DFT results

At the r2SCAN level, a (11-20) film of Ca2AgAuAs2 (about 9 Å thick) shows an ionization potential of 4.18 eV. According to sX-LDA, a neutral vacant oxygen site ($\mathrm{Va_{O}}$) (next to 3 Pt) in a sheet of SnPt$_{2}$O$_{6}$ (27-atom simulation cell) (remark: doubtful: the run may have ended in a false, metastable or unconverged electronic or spin state) has an ionization potential of 8.62 eV. At the PBEsol level, the (100) surface plane of InGaTe$_{3}$ (C2) (12.8 Å thick) shows an ionization potential of 4.53 eV. According to r2SCAN, the (100) surface plane of B$_{2}$NP (P-4m2) (10.1 Å thick) has an ionization potential of 4.98 eV. According to PBEsol, substitutional lead on the tin site ($\mathrm{Pb_{Sn}}$) (next to 4 S and 2 Se) in a sheet of HfSn$_{2}$S$_{3}$Se$_{3}$ (10% Pb doping) has an ionization potential of 5.96 eV. According to HSE06, the (10-10) surface plane of Cd$_{3}$SSe$_{2}$ (P6$_{3}$mc) (11.0 Å thick) has an ionization potential of 6.24 eV. According to vdW-DF-cx, the (001) surface of LiO2 (Pbca) (7.4 Å film) has an ionization potential of 5.07 eV. According to r2SCAN, the (001) surface of Cr4SnS8 (F-43m) (10.0 Å film) has an ionization potential of 5.56 eV. At the HSE06 level, the (010) surface plane of pucherite (BiVO$_{4}$) (17.8 Å thick) shows an ionization potential of 8.35 eV. According to PBEsol, the (100) surface plane of Pb$_{2}$SnSSe$_{2}$ (Imm2) (4.2 Å thick) has an ionization potential of 4.68 eV. According to HSE06, the (001) surface of KTlCl4 (I41/a) (11.3 Å film) has an ionization potential of 8.67 eV. According to HISS, substitutional mercury on the gallium site ($\mathrm{Hg_{Ga}}$) (site 2 of 6) in a sheet of Ga$_{6}$Te$_{5}$Se (site fraction 1/18) (remark: doubtful) has an ionization potential of 5.71 eV. At the r2SCAN+rVV10 level, the (11-20) surface plane of KBiSSe (R3m) (4.2 Å thick) shows an ionization potential of 4.63 eV. According to r2SCAN, the (100) surface plane of HgZn$_{4}$Te$_{5}$ (Imm2) (8.7 Å thick) has an ionization potential of 5.40 eV. According to SOGGA, the (110) surface plane of SrV$_{3}$O$_{8}$ (C2/m) (14.0 Å thick) has an ionization potential of 4.72 eV. At the r2SCAN level, the (11-20) surface plane of PbMn$_{2}$Cl$_{6}$ (P-31m) (6.4 Å thick) shows an ionization potential of 6.57 eV. According to rVV10, a (100)-cut slab of Pb$_{2}$SnS$_{3}$ (≈8-Å-thick layer, film plane {110} in the underlying cubic frame, outermost Pb exchanged for Cd) has an ionization potential of 5.18 eV. According to optPBE-vdW, a two-dimensional (2D) nanosheet of W$_{2}$SeTe$_{3}$ (remark: doubtful) has an ionization potential of 4.87 eV. At the HSE06 level, the (10-10) surface of BaV2CoO8 (P-3) (13.4 Å film) shows an ionization potential of 8.40 eV. According to r2SCAN+SOC, the (010) surface of Rb2CdSbH (P21/m) (7.1 Å film) has an ionization potential of 2.87 eV. According to HSE06+D3, a two-dimensional (2D) nanosheet of ZrSSe (P2/m) (2-layer stack) has an ionization potential of 6.45 eV. According to HSE06, a two-dimensional (2D) nanosheet of HfPt$_{3}$Se$_{8}$ has an ionization potential of 5.69 eV. According to optPBE-vdW, the (010) surface plane of PbCuF$_{4}$ (C2/m) (11.5 Å thick) has an ionization potential of 7.25 eV. According to PBEsol+D3, the (100) surface plane of Al$_{5}$P$_{2}$AsSb$_{2}$ (Imm2) (6.1 Å thick) has an ionization potential of 5.00 eV. According to HSE06, the (11-20) surface of KLiRhF6 (P312) (10.5 Å film) has an ionization potential of 7.85 eV. According to LDA, the (001) surface plane of Bi$_{3}$GaO$_{6}$ (P2$_{1}$/c) (8.1 Å thick) has an ionization potential of 5.43 eV. According to MGGAC, the (100) surface plane of BeCN$_{2}$ (I-4m2) (14.8 Å thick) has an ionization potential of 6.54 eV. According to r2SCAN+rVV10, a neutral manganese-on-magnesium antisite defect ($\mathrm{Mn_{Mg}}$) in a sheet of Mg$_{2}$MnCl$_{6}$ (27-atom simulation cell) has an ionization potential of 6.91 eV. According to HSE06, the (11-20) surface of KGeO6I (P312) (5.0 Å film) has an ionization potential of 7.15 eV. According to mTASK, the (010) surface plane of Rb$_{2}$HOCl (P2$_{1}$/m) (8.8 Å thick) has an ionization potential of 4.83 eV. According to PBEsol, a (11-20)-cut slab of NaAcTe$_{2}$ (≈9-Å-thick layer, film plane {110} in the underlying cubic frame, outermost Ac exchanged for La) has an ionization potential of 4.71 eV. At the HISS+SOC level, a two-dimensional (2D) nanosheet of RhTeBr (C2/m) (1 layer thick) shows an ionization potential of 6.56 eV.